Relaxed structures from a DFT study of N at the Σ17 (530)[001] symmetric tilt grain boundary in bcc W

They can include metastable forms and reference structures, such as a clean host or a free molecule. Learned potentials proposed many of the starting structures, and made any amorphous part.

A slab (NW144), relaxed in r2SCAN with the first 24 atoms held:
145
Lattice="9.507 0 0 4.7535 9.2391 0 0 0 38.44" pbc="T T F"
W 2.661 2.336 17.251
W 5.83 2.336 17.251
W 8.999 2.336 17.251
W 1.019 0.169 17.602
W 4.188 0.169 17.602
W 7.357 0.169 17.602
W 4.591 7.15 18.475
W 7.76 7.15 18.475
W 10.929 7.15 18.475
W 3.037 4.914 18.672
W 6.206 4.914 18.672
W 9.375 4.914 18.672
W 2.245 0.295 19.765
W 5.414 0.295 19.765
W 8.583 0.295 19.765
W 3.799 2.53 19.961
W 6.968 2.53 19.961
W 10.137 2.53 19.961
W 4.98 4.788 20.835
W 8.149 4.788 20.835
W 11.318 4.788 20.835
W 6.623 6.956 21.186
W 9.792 6.956 21.186
W 12.961 6.956 21.186
W 12.255 8.731 6.468
W 5.993 8.898 6.531
W 9.008 8.898 6.53
N 2.745 1.193 6.727
W 7.497 6.74 6.933
W 4.345 6.753 6.906
W 10.651 6.756 6.903
W 5.897 4.536 7.455
W 9.099 4.536 7.454
W 2.743 4.638 7.451
W 1.215 2.34 7.844
W 4.27 2.339 7.845
W 7.498 2.393 7.962
W 5.918 0.195 8.456
W 9.082 0.194 8.458
W 2.747 0.118 8.61
W 5.903 7.218 9.046
W 9.099 7.219 9.046
W 12.254 7.223 9.045
W 4.334 5.038 9.548
W 10.672 5.037 9.548
W 7.504 5.053 9.554
W 2.748 2.862 10.062
W 5.917 2.867 10.08
W 9.086 2.869 10.079
W 1.143 0.711 10.669
W 4.348 0.712 10.67
W 7.498 0.702 10.655
W 4.328 7.771 11.201
W 7.502 7.764 11.225
W 10.675 7.77 11.199
W 5.919 5.592 11.744
W 9.09 5.593 11.743
W 12.258 5.588 11.742
W 4.337 3.426 12.265
W 7.503 3.425 12.263
W 10.672 3.425 12.265
W 2.748 1.263 12.835
W 5.919 1.259 12.836
W 9.082 1.26 12.835
W 5.916 8.314 13.369
W 9.088 8.314 13.369
W 12.256 8.313 13.365
W 4.341 6.148 13.918
W 7.511 6.143 13.922
W 10.679 6.147 13.917
W 2.758 3.968 14.441
W 5.926 3.969 14.442
W 9.097 3.97 14.441
W 1.145 1.807 14.999
W 4.313 1.806 14.999
W 7.483 1.808 14.995
W 7.478 8.846 15.522
W 10.647 8.845 15.524
W 13.816 8.845 15.524
W 5.98 6.7 16.124
W 9.149 6.699 16.124
W 12.317 6.699 16.12
W 4.413 4.498 16.566
W 7.582 4.496 16.568
W 10.751 4.498 16.566
W 5.206 9.116 21.87
W 8.375 9.116 21.87
W 11.544 9.116 21.87
W 2.018 2.079 22.315
W 5.187 2.079 22.315
W 8.356 2.079 22.315
W 3.518 4.224 22.914
W 6.687 4.224 22.914
W 9.856 4.224 22.914
W 5.106 6.423 23.441
W 8.275 6.423 23.441
W 11.444 6.423 23.441
W 6.72 8.585 23.993
W 9.889 8.585 23.993
W 13.058 8.585 23.993
W 3.55 1.525 24.518
W 6.718 1.525 24.518
W 9.888 1.525 24.518
W 1.957 3.693 25.073
W 5.126 3.693 25.073
W 8.295 3.693 25.073
W 3.541 5.874 25.606
W 6.71 5.874 25.606
W 9.879 5.874 25.606
W 5.128 8.038 26.171
W 8.297 8.038 26.171
W 11.466 8.038 26.171
W 1.959 0.969 26.685
W 5.128 0.969 26.685
W 8.297 0.969 26.685
W 3.541 3.151 27.233
W 6.71 3.151 27.233
W 9.879 3.151 27.233
W 5.122 5.315 27.787
W 8.291 5.315 27.787
W 11.46 5.316 27.787
W 6.711 7.479 28.348
W 9.88 7.479 28.349
W 13.049 7.479 28.349
W 0.373 0.421 28.872
W 3.542 0.421 28.872
W 6.711 0.421 28.873
W 1.957 2.59 29.381
W 5.126 2.59 29.381
W 8.295 2.59 29.381
W 3.538 4.792 29.989
W 6.707 4.793 29.989
W 9.876 4.792 29.989
W 5.121 6.983 30.492
W 8.29 6.983 30.492
W 11.459 6.983 30.492
W 6.706 9.15 30.972
W 9.875 9.15 30.972
W 13.044 9.15 30.972
W 3.538 2.088 31.514
W 6.707 2.088 31.514
W 9.876 2.088 31.514
W 5.125 4.103 31.944
W 8.294 4.103 31.944
W 11.463 4.102 31.944

A slab (NW144), relaxed in r2SCAN with the first 24 atoms held:
145
Lattice="9.507 0 0 4.7535 9.2391 0 0 0 38.44" pbc="T T F"
W 2.661 2.336 17.251
W 5.83 2.336 17.251
W 8.999 2.336 17.251
W 1.019 0.169 17.602
W 4.188 0.169 17.602
W 7.357 0.169 17.602
W 4.591 7.15 18.475
W 7.76 7.15 18.475
W 10.929 7.15 18.475
W 3.037 4.914 18.672
W 6.206 4.914 18.672
W 9.375 4.914 18.672
W 2.245 0.295 19.765
W 5.414 0.295 19.765
W 8.583 0.295 19.765
W 3.799 2.53 19.961
W 6.968 2.53 19.961
W 10.137 2.53 19.961
W 4.98 4.788 20.835
W 8.149 4.788 20.835
W 11.318 4.788 20.835
W 6.623 6.956 21.186
W 9.792 6.956 21.186
W 12.961 6.956 21.186
W 5.917 8.726 6.493
W 9.086 8.726 6.493
W 12.254 8.726 6.493
W 4.33 6.712 6.923
W 7.499 6.711 6.923
W 10.668 6.711 6.923
W 2.744 4.535 7.465
W 5.913 4.534 7.465
W 9.082 4.534 7.465
W 4.328 2.367 7.945
W 7.497 2.367 7.945
W 10.666 2.367 7.945
W 2.745 0.177 8.448
W 5.914 0.177 8.448
W 9.083 0.177 8.448
W 5.918 7.213 9.056
W 9.087 7.213 9.056
W 12.256 7.213 9.056
W 4.333 5.044 9.565
W 7.502 5.044 9.565
W 10.671 5.044 9.565
W 2.749 2.863 10.089
W 5.918 2.863 10.089
W 9.087 2.863 10.089
W 1.16 0.699 10.65
W 4.329 0.699 10.65
W 7.498 0.699 10.65
W 4.333 7.773 11.204
W 7.502 7.773 11.204
W 10.671 7.773 11.204
W 5.92 5.592 11.752
W 9.089 5.592 11.752
W 12.258 5.592 11.752
W 4.335 3.422 12.267
W 7.505 3.422 12.266
W 10.673 3.422 12.267
W 2.748 1.257 12.831
W 5.917 1.257 12.831
W 9.086 1.257 12.831
W 5.918 8.315 13.364
W 9.087 8.315 13.364
W 12.256 8.315 13.364
W 4.341 6.147 13.919
W 7.511 6.147 13.919
W 10.68 6.147 13.919
W 2.758 3.967 14.444
W 5.927 3.967 14.444
W 9.096 3.967 14.444
W 1.145 1.805 14.996
W 4.313 1.805 14.996
W 7.482 1.805 14.996
W 7.478 8.845 15.523
W 10.647 8.845 15.523
W 13.816 8.845 15.523
W 5.979 6.7 16.122
W 9.148 6.7 16.122
W 12.317 6.7 16.122
W 4.414 4.497 16.567
W 7.583 4.497 16.567
W 10.752 4.497 16.567
W 5.205 9.117 21.871
W 8.374 9.117 21.869
W 11.543 9.116 21.869
W 2.019 2.081 22.316
W 5.188 2.081 22.311
W 8.356 2.08 22.316
W 3.518 4.227 22.914
W 6.687 4.227 22.914
W 9.855 4.225 22.915
W 5.106 6.425 23.442
W 8.276 6.424 23.439
W 11.444 6.424 23.439
W 6.72 8.586 23.993
W 9.89 8.588 23.995
W 13.059 8.586 23.993
W 3.549 1.527 24.517
W 6.72 1.527 24.518
W 9.888 1.526 24.52
W 1.956 3.695 25.073
W 5.127 3.692 25.072
W 8.296 3.694 25.073
W 3.541 5.879 25.608
W 6.71 5.879 25.608
W 9.879 5.877 25.606
W 5.128 8.044 26.173
W 8.297 8.039 26.167
W 11.467 8.039 26.167
W 1.965 0.973 26.684
W 5.13 0.972 26.692
W 8.294 0.973 26.684
W 3.54 3.156 27.231
W 6.712 3.156 27.232
W 9.879 3.15 27.237
W 5.122 5.32 27.78
W 8.295 5.318 27.787
W 11.457 5.319 27.787
W 9.881 7.483 28.342
W 6.717 7.494 28.355
W 13.044 7.494 28.355
W 0.373 0.422 28.871
W 3.552 0.426 28.861
W 6.7 0.426 28.861
W 1.955 2.588 29.394
W 5.126 2.595 29.382
W 8.299 2.588 29.393
W 3.536 4.795 29.974
W 6.708 4.794 29.974
W 9.874 4.801 29.982
W 5.123 6.913 30.467
W 8.301 6.983 30.491
W 11.452 6.983 30.491
W 9.876 9.149 30.958
W 6.673 9.141 31.054
W 13.079 9.143 31.051
W 3.542 2.111 31.498
W 6.707 2.109 31.498
W 9.879 2.166 31.561
W 5.124 4.118 31.949
W 8.25 4.142 31.954
W 11.507 4.142 31.955
N 0.369 0.129 32.239
